Calculated properties

crystal	space group	method	result
Nd$_2$PmRb$_3$S$_6$	No. 12	r²SCAN+rVV10	density of states effective mass for electrons 1.4 m₀; effective DOS N$_c$ (T = 300 K) 4e+19 per cm³; spacing of the two lowest CBs 0.45 eV; hole eff. mass 0.98 m₀; hole DOS effective mass 1.8 m₀; valence-band effective DOS at 300 K 6.1e+19 per cm³
Br$_3$GaMg	No. 62	r²SCAN+rVV10	density of states effective mass for electrons 1.8 m₀; effective DOS N$_c$ (T = 300 K) 6.1e+19 per cm³; spacing of the two lowest CBs 0.00 eV; hole eff. mass 1.5 m₀; hole DOS effective mass 2.1 m₀; valence-band effective DOS at 300 K 7.9e+19 per cm³
Cd5(BO3)3Cl	Cm	r²SCAN	density of states effective mass for electrons 0.37 m₀; effective DOS N$_c$ (T = 300 K) 5.7e+18 per cm³; spacing of the two lowest CBs 2.32 eV; hole eff. mass 6.2 m₀; hole DOS effective mass 9.8 m₀; valence-band effective DOS at 300 K 7.7e+20 per cm³
Rb2CdNp2Se6	C2/m	r²SCAN+rVV10	density of states effective mass for electrons 13 m₀; effective DOS N$_c$ (T = 300 K) 1.1e+21 per cm³; energy of the next same-spin conduction band above the lowest conduction band 0.16 eV; hole eff. mass 2.3 m₀; hole DOS effective mass 4.5 m₀; valence-band effective DOS at 300 K 2.4e+20 per cm³